Computed values

crystal  space group  system  method  IP [eV]
Be2LiNaP2  P-3m1, no. 164  (11-20) face, slab thickness = 9.1 Å  DFT-LDA  4.76
Hg2MgTe4Zn  R3m, no. 160  (11-20) face, slab thickness = 6.8 Å  r2SCAN meta-GGA  5.35